According to r2SCAN+rVV10, single Nb atom on Se-deficient freestanding monolayer InSe, one Se atom removed from the top surface (at the transition state for crossing the sheet) (remark: the highest hop lies on one face, not in the crossing) has a height relative to the layer mid-plane (negative below) of -4.02 Å, a QTAIM charge of Nb of 1.17 e, a Nb magnetic moment (Hirshfeld) of 2.17 Bohr magnetons, a total spin moment of the cell of 3 Bohr magnetons, a d$_{min}$(Nb–Se) of 2.48 Å and a d$_{min}$(Nb–In) of 2.99 Å.
At the RPBE//rev-vdW-DF2 level, IrCl3* → IrCl2* + Cl* on Ir(111) already carrying 7.8 × 10¹⁴ CH3/cm² (in-plane cell area 1.03 nm²) (remark: the reactant is unbound in this method, so this means little) shows an E$_a$ from the adsorbed reactant of 0.53 eV.